HSE06 run on SrSnS2 (P21/m), (100) surface, 12.6 Å film finished: γ_surf = 0.3 J m⁻²
PBEsol run on orthorhombic hafnium zirconium nitride (HfZr2N) (Cmc21), (100) facet, t_film = 4.8 Å finished: γ_surf = 2.2 J m⁻²